Formula, Space group, Functional, Mean atomic volume [Å3/atom]
Hg2Cd2SSe3, P3m1, PBEsol, 27.8